Simulation summary

| Compound | Case | Theory | Remark | Log10 of the uptake rate on hydroxylated Si over that on HfO2 (250 °C) |
|---|---|---|---|---|
| Si(100)-(2×1), with one OH and one H on each dimer, and every OH on the same side of the row versus amorphous HfO2 with 6.7 OH per nm² | initial uptake of MoO2Cl2 after the inhibitor (dimethylamino)trimethylsilane (100 Pa; a full layer wherever it stays), precursor at 10 Pa | transition-state theory on HSE06-D3(BJ)//r²SCAN+rVV10 (no better than guessing on published processes) | r2SCAN+rVV10 missed its lab check on sticking probabilities; first steps on ideal surfaces, not a film's selectivity; one patch of a glass that a learned potential made; this approach missed its lab check on selectivity; uptake on hydroxylated Si may be too low | -26.6 |